DFT results

PET-OMAD-S (machine-learned potential) predicts that CuSiSbS (R3m, #160) has a single-crystal elastic constant C44 of 20.48 GPa, a Poisson's ratio ν$_H$ in the Hill approximation of 0.303, a polycrystalline longitudinal elastic wave velocity v$_l$ of 4.706 km/s, a speed of sound (shear waves, polycrystal) of 2.502 km/s and a Debye temperature from elastic constants of 300.5 K.

PET-OMAD-S (machine-learned potential) gives Ir$_4$Sb$_4$TeSe$_3$ (R3, #146) a single-crystal elastic constant C44 of 85.22 GPa, a Poisson's ratio ν$_H$ in the Hill approximation of 0.259, a polycrystalline longitudinal elastic wave velocity v$_l$ of 4.653 km/s, a speed of sound (shear waves, polycrystal) of 2.655 km/s and a Debye temperature from elastic constants of 321.9 K.